La2PdZn (P2_1/m, #11), Mg on the Zn site (Mg_{Zn}), 1 in 8 / r2SCAN / substitution energy E_sub: 0.81 eV
Sr2TeH2 (I4/mmm, #139), Se on the Te site (Se_{Te}), 1 in 9 / r2SCAN+SOC / substitution energy E_sub: -0.34 eV
L10 NbIr, Li on the Ir site (Li_{Ir}), 1 in 16 / r2SCAN / substitution energy E_sub: 1.64 eV
ordered Sc1.5Al0.5N (P6_3/mmc, #194), As on the N site (As_{N}), 1 in 16 / r2SCAN+rVV10 (remark: doubtful: it includes the strain energy of another functional's geometry) / substitution energy E_sub: 4.34 eV
Cu3Sn (P6_3/mmc, #194), Fe on the Sn site (Fe_{Sn}), 1 in 6 / HSE06 / substitution energy E_sub: 0.81 eV
RbKSc2S4 (P-6m2), Ca substituting for Sc, 1 in 8 / mBEEF (remark: doubtful: it includes the strain energy of another functional's geometry) / substitution energy E_sub: 2.21 eV
monoclinic barium bismuthate (C2/m, #12), Mo on the Bi site (Mo_{Bi}) (site 1 of 2), 1 in 6 / PBEsol / substitution energy E_sub: -4.42 eV
Zr2Cu2P3 (P-1, #2), Sb on the P site (Sb_{P}) (next to 4 Cu and 3 Zr), 1 in 12 / GAM (remark: doubtful: it includes the strain energy of another functional's geometry) / substitution energy E_sub: 1.88 eV